First-principles data

| compound | symmetry | functional | remark | result |
|---|---|---|---|---|
| Mn2AuZn | P4/mmm | SevenNet-0 (machine-learned potential) | not the ground state | C11 83.59 GPa; C12 83.32 GPa; C13 87.13 GPa; C33 134.3 GPa; C44 51.09 GPa |
| IrCu3 | Fm-3m | PET-OMat-S (machine-learned potential) | doubtful: the cell is unstable against strain in DFT | C11 169.8 GPa; C12 184.4 GPa; C44 100.3 GPa |